Simulation summary

DFT-r2SCAN gives barium magnesium germanide (Ba2Mg12Ge7) (P-3) a second-order elastic constant C11 of 111 GPa, a second-order elastic constant C12 of 25.6 GPa, a second-order elastic constant C13 of 19.8 GPa, a second-order elastic constant C33 of 104 GPa, a second-order elastic constant C44 of 38.0 GPa and a second-order elastic constant C14 of -0.8 GPa.
DFT-r2SCAN gives Ta6W5Ir (Immm) a second-order elastic constant C11 of 412 GPa, a second-order elastic constant C12 of 180 GPa, a second-order elastic constant C13 of 207 GPa, a second-order elastic constant C22 of 440 GPa, a second-order elastic constant C23 of 179 GPa and a second-order elastic constant C33 of 418 GPa.